DFT results

| Crystal | Space group | Case | Theory | Remark | Result |
|---|---|---|---|---|---|
| YScAl₄N₆ | #8 | - | SCAN | doubtful: it includes the strain energy of another functional's geometry | formation enthalpy -1.49 eV/atom |
| scheelite-type zirconium silicate | - | neutral Zr monovacancy, 24-atom supercell | PBE | - | total magnetization of the cell 4 μ_B; largest atomic spin magnetic moment 0.345 μ_B |